Simulation summary

- OH-terminated amorphous HfO2 (6.7 OH nm⁻²), C atom (bonded to 2 H, N and C) of intact adsorbed BuNH2, coverage = 0.84/nm2: HSE06 ΔSCF on r2SCAN+rVV10 geometries (remark: its lab check passed, but had no case like this; one small patch, and a learned potential made the glass) core-level C 1s binding energy (from the vacuum level of the adsorbate-free surface, calibrated to one measured line) 290.72 eV